compound  symmetry  case  method  remark  result
gold (Au)  No. 225  point defect H_{i}  r²SCAN + defect scattering theory  -  residual resistivity in the dilute limit 1.29 μΩ cm per at.%
CCHCHCC(a) → CHCHCC(a) + C(a), RhAl(110), Al/Rh termination  -  -  rev-vdW-DF2  the barrier may be too low, as DFT didn't follow the whole path  C-C distance in the transition state (breaking bond) 2.23 Å; magnitude of the transition state's imaginary frequency (rigid slab) 211 cm-1; net Bader charge on the adsorbate in the transition state -1.92 e; zero-point correction to the forward barrier -0.08 eV
rutile cell of 8 TiO2 formula units in which 1 Er and 1 Ta occupy Ti sites  -  most stable configuration found, cell and ions fully relaxed, Cm symmetry  PBEsol  not checked against measurements  lowest zone-center optical phonon (24-atom cell, no LO-TO splitting) 19 cm-1; highest zone-center optical phonon (24-atom cell, no LO-TO splitting) 831 cm-1
amorphous 2:2:1 indium-gallium-zinc oxide  -  O atom (bonded to 1 In, 1 Ga and 1 Zn at 1.84 to 2.14 Å), defect-free, melt-quenched sample 2  HSE06 on r²SCAN geometries  such values missed their lab check; a learned potential made the glass  quadrupole coupling C_Q of ¹⁷O 4.90 MHz
perovskite cell of 8 SrTiO3 units with 3 of its strontium atoms replaced by barium  -  one quasirandom supercell, relaxed to zero stress, Cm, pseudocubic axes chosen so that a ≤ b ≤ c  LDA  the same calculation in PBEsol on the r2SCAN+rVV10 structure missed its lab check  optical permittivity along a 6.35; optical permittivity along b 6.32; optical permittivity along c 6.32
AlCl3 adsorbed on bare amorphous HfO2  -  coverage 0.84 per nm², intact  r²SCAN+rVV10  not checked against measurements; one small patch, and a learned potential made the glass  adsorption energy (against half a free Al2Cl6 molecule) -2.99 eV
polar orthorhombic (Pca21) ZrO2 with Sc on 12.5% of the cation sites and Ta on 12.5% of the cation sites  -  stress-free, one quasi-random Zr24Sc4Ta4O64 cell, single domain, axis 1 the long one and 3 along the polarization as counted from fluorite  PBEsol  not checked against measurements  elastic constant C44 80 GPa; elastic constant C55 81 GPa; elastic constant C66 119 GPa
Ta(CH3NCH2)(N(CH3)2)4 adsorbed on N-terminated ε-TaN(10-11)  -  -  rev-vdW-DF2  this method missed its lab check; some starts fell apart, so it may be short-lived  formation energy (against Ta(s), CH4(g), NH3(g) and H2(g)) 5.50 eV
amorphous 3:1:1 indium-gallium-zinc oxide  -  O atom (bonded to 3 In; 3.25 Å from the defect) at an O vacancy (charge 0; the missing O was bonded to 2 In and 1 Ga; nearest metals Ga at 1.6 Å, In at 1.9 Å, In at 2.6 Å, In at 3.5 Å and In at 3.7 Å)  r2SCAN  not checked against measurements; a learned potential made the glass; it may ionize in a larger cell; with the core hole its sign may differ  initial-state O 1s binding-energy shift (relative to its element's mean in the defect-free film) 0.19 eV; initial-state O 1s binding-energy shift (relative to the same atom without the defect) 0.22 eV
shorted LaNiO3(001)/KNbO3(001)/LaNiO3(001) MFM stack (tetragonal P4mm ferroelectric, NiO2 electrode termination)  -  tFE = 17 cation layers, KO-terminated, cubic perovskite LaNiO3 strained to the FE lattice, sharp interfaces, single domain  r²SCAN+rVV10  the same calculation in HSE06 missed its lab check; sensitive to spin; carriers spilled into the film in r2SCAN+rVV10, so barriers and fields reflect a pinned band edge, not the interface  electron barrier (interface that the polarization points away from) 2.20 eV; electron barrier (interface that the polarization points toward) 1.41 eV; hole barrier (interface that the polarization points away from) -0.22 eV; hole barrier (interface that the polarization points toward) 0.57 eV
amorphous In-Ga-Zn oxide (In:Ga:Zn = 1:3:2)  -  Zn atom (bonded to 4 O; 2.83 Å from the defect) at an O vacancy (charge +2; the missing O was bonded to 1 In, 1 Ga and 2 Zn; nearest metals In at 2.4 Å, Zn at 2.5 Å, Zn at 2.8 Å, Ga at 3.0 Å and Ga at 3.3 Å)  LAK on r²SCAN geometries  such values missed their lab check; a learned potential made the glass  quadrupole coupling C_Q of ⁶⁷Zn 26.0 MHz
a-WO3 vs. a-HfO2 substrate pair (the former modeling W native oxide with 4.1 OH/nm², the latter with 6.7 OH/nm²)  -  initial uptake of MoO2Cl2 after the inhibitor acetylacetone (enol) (100 Pa; a layer with a one-molecule gap in each cell wherever it stays), P_prec = 10 Pa  transition-state theory on rev-vdW-DF2//r²SCAN+rVV10 (no better than guessing on published processes)  this method missed its lab check on sticking probabilities; first steps on ideal surfaces, not a film's selectivity; one patch of a glass that a learned potential made; the limits are for a further step that takes 1 s or no time; this approach missed its lab check on selectivity; uptake on HfO2 is rough; uptake on oxidised W is rough  lower limit of log10 of the uptake rate on oxidised W over that on HfO2 (250 °C) -3.1; upper limit of log10 of the uptake rate on oxidised W over that on HfO2 (250 °C) -0.8